Within BLYP, the (100) surface of CaNiSi3 (I4mm) (8.1 Å film) is found to have a work function of 3.72 eV. Within TASK, a (100) slab of strontium gold phosphide SrAuP (I-4m2) (slab thickness = 6.4 Å) is found to have a work function of 3.26 eV. A (110) slab of gold tin germanide Au3Sn2Ge2 (C2/m) (slab thickness = 11.3 Å) was studied in r2SCAN+SOC, where its work function equals 4.50 eV. Within r2SCAN+D3(BJ)-ATM, the ordered Ta0.2Nb0.8 (001) surface (I4/m) (slab thickness = 9.8 Å) is found to have a work function of 3.55 eV. The (010) surface of Hf3TiIn (Cmcm) (11.3 Å film) was studied in DFT-PBEsol, where its work function equals 4.24 eV. A (10-10) slab of nickel germanide NiGe (P6/mmm) (slab thickness = 10.0 Å) was studied in DFT (LDA), where its work function equals 4.92 eV. Within DFT-r2SCAN, a (001) slab of hafnium titanium nitride HfTi4N4 (I4/m) (slab thickness = 4.2 Å) is found to have a work function of 2.67 eV. Within DFT (LDA), the (10-10) surface of PdNi2 (P-3m1) (9.0 Å film) is found to have a work function of 4.94 eV. the Au2CaCuIn3Y2 (110) surface (Amm2) (slab thickness = 7.1 Å) was studied in DFT-PBEsol, where its work function equals 3.37 eV. A (10-11) slab of Mo-Pd compound MoPd2 (R-3m) (slab thickness = 11.9 Å) was studied in BLYP, where its work function equals 4.37 eV. A (10-10) slab of Ir-Pt compound IrPt2 (P-3m1) (slab thickness = 12.0 Å) was studied in DFT-PBEsol, where its work function equals 5.59 eV. A (100) slab of W-Rh compound WRh3 (I4/mmm) (slab thickness = 7.6 Å) was studied in DFT-HSE06, where its work function equals 4.91 eV. A (010) slab of Pd-Zn-In compound Pd6ZnIn5 (C2/m) (slab thickness = 6.8 Å) was studied in DFT (LDA) (remark: doubtful: the k-mesh, or the interpolation on it, may be too coarse), where its work function equals 4.55 eV. Within optB88-vdW, a (001) slab of palladium selenide Pd5Se2 (C2/c) (slab thickness = 13.6 Å) is found to have a work function of 5.06 eV. Within BEEF-vdW, a (100) slab of Au-Ag-In compound AuAg4In (Cmmm) (slab thickness = 6.1 Å) is found to have a work function of 4.51 eV. Within HSEsol, a (001) slab of Sc-Ru-Sn compound Sc6Ru5Sn (Immm) (slab thickness = 20.3 Å) is found to have a work function of 3.96 eV.